Task: estimate the PBEsol ΔSCF on r²SCAN+rVV10 geometries result for a surface Ru atom (bonded to 9 Ru, and to Si of the adsorbate; 0.1 Å below the adsorbate-free surface's top heavy atom) beside reacted Si2Cl6 (split into ClSi (on Ru), 3 × Cl (on Ru) and Cl2Si (on Ru)) on bare Ru(0001) (coverage 0.99 per nm²) (remark: its lab check passed, but had no case like this; other products may be lower).
Answer: binding energy Eb of the ruthenium 3d5/2 level with respect to the Fermi energy after calibration to one experimental line 279.59 eV and Ru 3d5/2 CLS relative to the substrate component -0.40 eV